Simulation summary

With r²SCAN, we obtain for triclinic RbH3P2O6 (P-1, triclinic) a single-crystal elastic constant C45 of 0.8 GPa, a single-crystal elastic constant C46 of -0.8 GPa and a single-crystal elastic constant C56 of 4.2 GPa.
With r²SCAN, we obtain for monoclinic BaZrV2O8 (C2/m, monoclinic) a single-crystal elastic constant C46 of -8.2 GPa.
With r²SCAN+rVV10, we obtain for triclinic C6H6N4O8 (P-1, triclinic) a single-crystal elastic constant C24 of 0.6 GPa, a single-crystal elastic constant C25 of -1.4 GPa, a single-crystal elastic constant C26 of 1.6 GPa, a single-crystal elastic constant C34 of -0.3 GPa, a single-crystal elastic constant C35 of -0.6 GPa and a single-crystal elastic constant C36 of -3.1 GPa.
With r²SCAN, we obtain for NaYRuH6 (F-43m) a single-crystal elastic constant C11 of 139 GPa, a single-crystal elastic constant C12 of 37.3 GPa and a single-crystal elastic constant C44 of 47.0 GPa.
With r²SCAN, we obtain for TiMo4Cr (C2/m) a single-crystal elastic constant C46 of -16.8 GPa.
With r²SCAN, we obtain for SrAg2ZnIn (Imm2) a single-crystal elastic constant C11 of 70.5 GPa, a single-crystal elastic constant C12 of 42.0 GPa, a single-crystal elastic constant C13 of 52.5 GPa, a single-crystal elastic constant C22 of 67.9 GPa, a single-crystal elastic constant C23 of 54.1 GPa and a single-crystal elastic constant C33 of 75.2 GPa.
With r²SCAN, we obtain for orthorhombic Y3Pd3InAl2 (Amm2, orthorhombic) a single-crystal elastic constant C11 of 112 GPa, a single-crystal elastic constant C12 of 94.8 GPa, a single-crystal elastic constant C13 of 94.9 GPa, a single-crystal elastic constant C22 of 133 GPa, a single-crystal elastic constant C23 of 65.0 GPa and a single-crystal elastic constant C33 of 139 GPa.
With r²SCAN, we obtain for Mg6Pd7Al16 (Fm-3m) a single-crystal elastic constant C11 of 166 GPa, a single-crystal elastic constant C12 of 82.0 GPa and a single-crystal elastic constant C44 of 56.7 GPa.
Calculations on Ti6Nb2Al (C2/m) with r²SCAN yield a single-crystal elastic constant C46 of -4.3 GPa.
With r²SCAN, we obtain for monoclinic CsYMo2O8 (P2/c, monoclinic) a single-crystal elastic constant C11 of 50.0 GPa, a single-crystal elastic constant C12 of 30.1 GPa, a single-crystal elastic constant C13 of 18.3 GPa, a single-crystal elastic constant C22 of 110 GPa, a single-crystal elastic constant C23 of 28.1 GPa and a single-crystal elastic constant C33 of 63.2 GPa.
Calculations on triclinic C16H6CuN8 (P-1, triclinic) with r²SCAN+rVV10 yield a single-crystal elastic constant C44 of 6.9 GPa, a single-crystal elastic constant C55 of 6.9 GPa, a single-crystal elastic constant C66 of 9.1 GPa, a single-crystal elastic constant C14 of 0.6 GPa, a single-crystal elastic constant C15 of -1.6 GPa and a single-crystal elastic constant C16 of 1.3 GPa.
Calculations on La2YIn (P4/mmm) with r²SCAN yield a single-crystal elastic constant C11 of 74.4 GPa, a single-crystal elastic constant C12 of 16.3 GPa, a single-crystal elastic constant C13 of 30.7 GPa, a single-crystal elastic constant C33 of 79.1 GPa, a single-crystal elastic constant C44 of 36.5 GPa and a single-crystal elastic constant C66 of 26.0 GPa.
Calculations on hexagonal HoAuIn (P-62m, hexagonal) with r²SCAN yield a single-crystal elastic constant C11 of 161 GPa, a single-crystal elastic constant C12 of 57.5 GPa, a single-crystal elastic constant C13 of 85.4 GPa, a single-crystal elastic constant C33 of 101 GPa and a single-crystal elastic constant C44 of 65.1 GPa.
Calculations on trigonal AgAl2 (P-3m1, trigonal) with r²SCAN yield a single-crystal elastic constant C11 of 144 GPa, a single-crystal elastic constant C12 of 55.7 GPa, a single-crystal elastic constant C13 of 84.9 GPa, a single-crystal elastic constant C33 of 167 GPa, a single-crystal elastic constant C44 of 63.7 GPa and a single-crystal elastic constant C14 of -2.3 GPa.
Calculations on orthorhombic KBi3O4Br2 (Amm2, orthorhombic) with r²SCAN yield a single-crystal elastic constant C11 of 124 GPa, a single-crystal elastic constant C12 of 27.8 GPa, a single-crystal elastic constant C13 of 21.5 GPa, a single-crystal elastic constant C22 of 123 GPa, a single-crystal elastic constant C23 of 21.8 GPa and a single-crystal elastic constant C33 of 45.7 GPa.
Calculations on tetragonal CrNi12Ga3 (P4/mmm, tetragonal) with r²SCAN yield a single-crystal elastic constant C11 of 282 GPa, a single-crystal elastic constant C12 of 161 GPa, a single-crystal elastic constant C13 of 164 GPa, a single-crystal elastic constant C33 of 277 GPa, a single-crystal elastic constant C44 of 134 GPa and a single-crystal elastic constant C66 of 133 GPa.
Calculations on monoclinic ZnSe2O5 (C2/c, monoclinic) with r²SCAN yield a single-crystal elastic constant C46 of 7.3 GPa.
With r²SCAN, we obtain for ErCd3 (Cmcm) a single-crystal elastic constant C44 of 31.1 GPa, a single-crystal elastic constant C55 of 46.8 GPa and a single-crystal elastic constant C66 of 26.4 GPa.
Calculations on trigonal Ti3NbGa2 (P-3m1, trigonal) with r²SCAN yield a single-crystal elastic constant C11 of 255 GPa, a single-crystal elastic constant C12 of 99.1 GPa, a single-crystal elastic constant C13 of 75.6 GPa, a single-crystal elastic constant C33 of 232 GPa, a single-crystal elastic constant C44 of 70.1 GPa and a single-crystal elastic constant C14 of 1.1 GPa.
Calculations on triclinic C8H8N2Na2O14U (P-1, triclinic) with r²SCAN+U yield a single-crystal elastic constant C45 of -4.9 GPa, a single-crystal elastic constant C46 of -2.9 GPa and a single-crystal elastic constant C56 of 4.7 GPa.
With r²SCAN, we obtain for monoclinic Sr3Cu4Zn2 (C2/m, monoclinic) a single-crystal elastic constant C11 of 71.8 GPa, a single-crystal elastic constant C12 of 26.9 GPa, a single-crystal elastic constant C13 of 23.5 GPa, a single-crystal elastic constant C22 of 89.2 GPa, a single-crystal elastic constant C23 of 43.4 GPa and a single-crystal elastic constant C33 of 61.9 GPa.
With r²SCAN+rVV10, we obtain for orthorhombic Bi2O3 (Pbcn, orthorhombic) (remark: elastically unstable) a single-crystal elastic constant C11 of 39.3 GPa, a single-crystal elastic constant C12 of 31.1 GPa, a single-crystal elastic constant C13 of 40.0 GPa, a single-crystal elastic constant C22 of 102 GPa, a single-crystal elastic constant C23 of 56.4 GPa and a single-crystal elastic constant C33 of 98.3 GPa.
With r²SCAN, we obtain for cubic Ti7TaC8 (Fm-3m, cubic) a single-crystal elastic constant C11 of 553 GPa, a single-crystal elastic constant C12 of 133 GPa and a single-crystal elastic constant C44 of 204 GPa.
With r²SCAN, we obtain for tetragonal CaMg3Au4 (P4/mmm, tetragonal) a single-crystal elastic constant C11 of 126 GPa, a single-crystal elastic constant C12 of 39.9 GPa, a single-crystal elastic constant C13 of 64.7 GPa, a single-crystal elastic constant C33 of 110 GPa, a single-crystal elastic constant C44 of 33.3 GPa and a single-crystal elastic constant C66 of 17.2 GPa.
With r²SCAN+rVV10, we obtain for orthorhombic BaSrMgBi2 (Cmc21, orthorhombic) a single-crystal elastic constant C11 of 72.1 GPa, a single-crystal elastic constant C12 of 26.4 GPa, a single-crystal elastic constant C13 of 20.8 GPa, a single-crystal elastic constant C22 of 56.5 GPa, a single-crystal elastic constant C23 of 18.8 GPa and a single-crystal elastic constant C33 of 33.7 GPa.
With r²SCAN, we obtain for Pd3Pt2Cu6 (R-3m) a single-crystal elastic constant C11 of 310 GPa, a single-crystal elastic constant C12 of 132 GPa, a single-crystal elastic constant C13 of 128 GPa, a single-crystal elastic constant C33 of 306 GPa, a single-crystal elastic constant C44 of 56.7 GPa and a single-crystal elastic constant C14 of -26.6 GPa.
Calculations on Y4N2Te2S (C2/m) with r²SCAN yield a single-crystal elastic constant C11 of 120 GPa, a single-crystal elastic constant C12 of 54.2 GPa, a single-crystal elastic constant C13 of 35.9 GPa, a single-crystal elastic constant C22 of 142 GPa, a single-crystal elastic constant C23 of 35.9 GPa and a single-crystal elastic constant C33 of 119 GPa.
Calculations on cubic Sc2C (Fd-3m, cubic) with r²SCAN yield a single-crystal elastic constant C11 of 139 GPa, a single-crystal elastic constant C12 of 64.1 GPa and a single-crystal elastic constant C44 of 74.3 GPa.
With r²SCAN, we obtain for monoclinic La3Ga2 (C2/c, monoclinic) a single-crystal elastic constant C11 of 73.7 GPa, a single-crystal elastic constant C12 of 38.2 GPa, a single-crystal elastic constant C13 of 27.6 GPa, a single-crystal elastic constant C22 of 67.9 GPa, a single-crystal elastic constant C23 of 37.3 GPa and a single-crystal elastic constant C33 of 95.2 GPa.
Calculations on triclinic C6H6ClCuNO3 (P-1, triclinic) with r²SCAN+rVV10 yield a single-crystal elastic constant C24 of -49.7 GPa, a single-crystal elastic constant C25 of -7.7 GPa, a single-crystal elastic constant C26 of 14.8 GPa, a single-crystal elastic constant C34 of -28.8 GPa, a single-crystal elastic constant C35 of -1.3 GPa and a single-crystal elastic constant C36 of 11.0 GPa.
Calculations on hexagonal ScAu2Ga (P63/mmc, hexagonal) with r²SCAN yield a single-crystal elastic constant C11 of 192 GPa, a single-crystal elastic constant C12 of 108 GPa, a single-crystal elastic constant C13 of 76.7 GPa, a single-crystal elastic constant C33 of 208 GPa and a single-crystal elastic constant C44 of 40.9 GPa.
With r²SCAN, we obtain for triclinic LiZnBO3 (P-1, triclinic) a single-crystal elastic constant C45 of -3.2 GPa, a single-crystal elastic constant C46 of -6.0 GPa and a single-crystal elastic constant C56 of 10.5 GPa.